When monoclinic Au2Ba5O2 [C2/m] is calculated with r2SCAN+rVV10, the ratio of absorption cross-section to particle volume for a small sphere suspended in water at wavelengths of 400 to 700 nm is 31 μm²/μm³ and the ratio of absorption cross-section to particle volume for a small sphere suspended in water at wavelengths of 700 to 1350 nm is 13 μm²/μm³.
We ran DFT (r2SCAN) on rhombohedral Ir2Ge3 [R-3c] and found that its ratio of absorption cross-section to particle volume for a small sphere suspended in water at wavelengths of 400 to 700 nm is 11 μm²/μm³ and its ratio of absorption cross-section to particle volume for a small sphere suspended in water at wavelengths of 700 to 1350 nm is 6.2 μm²/μm³.
When B2 cerium monotelluride is calculated with r2SCAN+rVV10, the ratio of absorption cross-section to particle volume for a small sphere suspended in water at wavelengths of 400 to 700 nm is 9.0 μm²/μm³ and the ratio of absorption cross-section to particle volume for a small sphere suspended in water at wavelengths of 700 to 1350 nm is 10 μm²/μm³.
When α-scandium is calculated with DFT (r2SCAN), the ratio of absorption cross-section to particle volume for a small sphere suspended in water at wavelengths of 400 to 700 nm is 18 μm²/μm³ and the ratio of absorption cross-section to particle volume for a small sphere suspended in water at wavelengths of 700 to 1350 nm is 5.9 μm²/μm³.
We ran DFT (r2SCAN) on monoclinic Mo2Ho2C3 [C2/m] and found that its ratio of absorption cross-section to particle volume for a small sphere suspended in water at wavelengths of 400 to 700 nm is 19 μm²/μm³ and its ratio of absorption cross-section to particle volume for a small sphere suspended in water at wavelengths of 700 to 1350 nm is 5.8 μm²/μm³.
We ran DFT (r2SCAN) on rhombohedral In2Zn2Mg2Sr [R-3m] and found that its ratio of absorption cross-section to particle volume for a small sphere suspended in water at wavelengths of 400 to 700 nm is 11 μm²/μm³ and its ratio of absorption cross-section to particle volume for a small sphere suspended in water at wavelengths of 700 to 1350 nm is 4.0 μm²/μm³.
When trigonal Sn2In7 [P-31m] is calculated with DFT (r2SCAN), the ratio of absorption cross-section to particle volume for a small sphere suspended in water at wavelengths of 400 to 700 nm is 4.0 μm²/μm³ and the ratio of absorption cross-section to particle volume for a small sphere suspended in water at wavelengths of 700 to 1350 nm is 1.2 μm²/μm³.
When monoclinic SnY6Si2Te3 [C2/m] is calculated with r2SCAN+rVV10, the ratio of absorption cross-section to particle volume for a small sphere suspended in water at wavelengths of 400 to 700 nm is 15 μm²/μm³ and the ratio of absorption cross-section to particle volume for a small sphere suspended in water at wavelengths of 700 to 1350 nm is 6.1 μm²/μm³.